Simulation summary

[r2SCAN] ordered Hg0.2Zn0.8S in I-4: density = 5.00 g/cm³, energy above competing phases = 13 meV/atom, cohesive energy = 2.92 eV/atom
[r2SCAN] WMn3Si4 (tungsten manganese silicide) in R3: density = 7.44 g/cm³, energy above competing phases = 106 meV/atom, cohesive energy = 4.78 eV/atom, states at Fermi level = 0.38 per eV per atom
[r2SCAN] NaTa7Nb2C9 (sodium tantalum niobium carbide) in P4/mmm: density = 11.47 g/cm³, energy above competing phases = 60 meV/atom, states at Fermi level = 0.29 per eV per atom
[r2SCAN] Cu4Mg7InAl4Se16 in P-4: density = 4.07 g/cm³, energy above competing phases = 56 meV/atom, cohesive energy = 3.66 eV/atom